{"compound": "Sc2Si2N4Se", "space_group": "Amm2", "method": "r2SCAN+rVV10", "cell volume per atom [Å³/atom]": 13.5}
{"compound": "VMo3Se8", "space_group": "#187", "method": "r2SCAN+DMFT at 600 K with a fixed double counting, paramagnetic", "band gap of the paramagnetic state from DMFT [eV]": 0.0, "equal-time local moment from DMFT [Bohr magnetons]": 1.84, "DMFT local moment m_loc on long timescales [Bohr magnetons]": 0.58}